Simulation summary

Ta4C2SiGe [P-6m2]
functional: PET-OMat-S (machine-learned potential)
lowest q = 0 optical phonon frequency ν_opt (minus sign if imaginary): 68.73 cm^-1